Compound & System & Theory & Remark & Result \\
\hline
TaCl₅ on a single free h-BN sheet & molecular adsorbate, areal density 0.74 nm⁻² & r2SCAN+rVV10 & - & sum of the net atomic Bader charges over the adsorbate -0.02 e; adsorption-induced vacuum level shift -0.13 eV \\
SiClCH3 adsorbed on Si-terminated tetragonal WSi2(112) & - & rev-vdW-DF2 & - & Bader net charge Q_ads 0.09 e; work function shift on adsorption at 1 adsorbate per 1.24 nm² 0.01 eV; largest harmonic frequency of the adsorbed species 3025 1/cm \\
adsorbed SiH₄ on the hydroxylated (1̄11) surface of monoclinic ZrO₂, with 4.5 bridging OH groups per nm² & molecular adsorbate, areal density 0.75 nm⁻² & r2SCAN+rVV10 & a bond of the surface opens & sum of the net atomic Bader charges over the adsorbate 0.20 e; adsorption-induced vacuum level shift 0.41 eV \\
SiH₂Cl₂ adsorption on fluorinated rutile-phase TiO₂(110) (5.2 F_t and 5.2 F_br per nm²) & molecular adsorbate, areal density 0.87 nm⁻² & r2SCAN+rVV10 & the surface is metastable, as it has a lower form; at best metastable, as a reacted form is lower in r2SCAN+rVV10 & sum of the net atomic Bader charges over the adsorbate 0.04 e; adsorption-induced vacuum level shift -0.17 eV \\
CHCHCHC adsorbed on Ru(0001) with an N precoverage of 3.9 nm⁻² & 1.02 nm² surface supercell & rev-vdW-DF2 & the layer rearranges into a higher form than its reference, and a lower one may exist; the search may have missed a lower arrangement of the layer & Bader net charge Q_ads -0.73 e; Δφ on adsorption -0.53 eV; largest harmonic frequency of the adsorbed species 3073 1/cm \\
adsorption system of XeF₂ on hydroxylated Y₂O₃(111) (bixbyite), 3.1 bridging OH nm^-2 & molecular adsorbate, areal density 0.52 nm⁻² & r2SCAN+rVV10 & at best metastable, as a reacted form is lower in r2SCAN+rVV10 & sum of the net atomic Bader charges over the adsorbate -0.11 e; adsorption-induced vacuum level shift 0.00 eV \\
OH(ads) on bare cubic-phase TaN(100), distorted & molecular adsorbate, areal density 0.65 nm⁻² & r2SCAN+rVV10 & the thin slab distorts; the surface is metastable, as it has a lower form & sum of the net atomic Bader charges over the adsorbate -0.62 e; ΔΦ 0.06 eV; adsorbate magnetic moment, Hirshfeld spin analysis, magnitude 0.00 μB \\
HexSH adsorbed on amorphous SiO2 with 4.1 F per nm² & molecular adsorbate, areal density 0.69 nm⁻² & r2SCAN+rVV10 & one small patch, and a learned potential made the glass; the surface is metastable, as it has a lower form & sum of the net atomic Bader charges over the adsorbate 0.04 e; adsorption-induced vacuum level shift -0.23 eV \\